Simulation summary

InGaS2 (P-6m2)
functional: PBE+D3
electron effective mass: 0.15 electron masses